{"compound": "SrIrPdGe2", "space_group": "#129", "system": "193Ir Mössbauer spectroscopy", "method": "r2SCAN meta-GGA", "isomer shift at Ir nuclei with respect to a metallic Ir absorber [mm/s]": 0.71}
{"compound": "CsTbGeS4", "space_group": "#4", "method": "r2SCAN+rVV10", "minimum Ge–S interatomic distance [angstrom]": 2.18, "minimum Tb–S interatomic distance [angstrom]": 2.78, "minimum Cs–S interatomic distance [angstrom]": 3.42}
{"compound": "Mg2FeIrO6", "space_group": "#146", "method": "HSE06 hybrid DFT", "calculated band gap Eg [eV]": 1.17}
{"compound": "Y3ONSe2", "space_group": "#12", "method": "r2SCAN meta-GGA", "ratio of bulk modulus to shear modulus": 1.74, "speed of longitudinal sound waves [km/s]": 5.22, "transverse wave speed cT [km/s]": 2.98, "Debye sound velocity vD [km/s]": 3.31, "Debye temperature [K]": 358, "minimum lattice thermal conductivity κ_min [W m⁻¹ K⁻¹]": 0.82}
{"compound": "In3CrCl6", "space_group": "#167", "method": "r2SCAN+U+rVV10", "magnetization [T]": 0.13}
{"compound": "K8Bi2Te", "space_group": "#71", "method": "r2SCAN+SOC", "valence-band spin splitting [meV]": 0.00, "spin-splitting parameter α of the valence band [eV Å]": 0.00, "SOC-induced conduction-band spin splitting [meV]": 0.00, "SOC-induced spin-splitting parameter α (conduction band) [eV Å]": 0.00}
{"compound": "SrIrGa5", "space_group": "#123", "method": "r2SCAN meta-GGA", "hyperbolic spectral bandwidth Δ(ħω) [eV]": 0.00, "mean imaginary dielectric constant ε₂ due to interband transitions at wavelengths of 800 to 2500 nm": 34}
{"compound": "CaMg3Br8", "space_group": "#166", "method": "r2SCAN+rVV10", "calculated band gap Eg [eV]": 4.90}
{"compound": "Y3SnCN", "space_group": "#164", "method": "r2SCAN meta-GGA", "net magnetization [μB/atom]": 0.04}
{"compound": "Ta3GeB", "space_group": "Cmcm", "method": "r2SCAN meta-GGA", "average net Bader charge per Ta atom [e]": 1.05, "average net Bader charge per Ge atom [e]": -1.36, "average net Bader charge per B atom [e]": -1.79}
{"compound": "Sm2SnS5", "space_group": "#55", "method": "r2SCAN meta-GGA", "electron band mass [m_0]": 0.24}
{"compound": "Ba2VO3(PO4)", "space_group": "#8", "method": "r2SCAN meta-GGA", "formation energy per atom [eV per atom]": -2.96}
{"compound": "ZnV2O4", "space_group": "#88", "method": "r2SCAN+U", "stiffness coefficient c16 [GPa]": -3.6}
{"compound": "ScHfCu4", "space_group": "#216", "method": "r2SCAN meta-GGA", "reflectance dip wavelength [nm]": 400, "dip reflectivity R_dip [%]": 44}
{"compound": "Mg2In5Ga2", "space_group": "#2", "method": "r2SCAN meta-GGA", "average volume per atom [Å^3/atom]": 23.8}
{"compound": "Cu2Au8Ge", "space_group": "#71", "method": "r2SCAN meta-GGA", "average Bader volume of Cu [Å³]": 10.9, "average Bader volume of Au [Å³]": 18.7, "average Bader volume of Ge [Å³]": 14.1}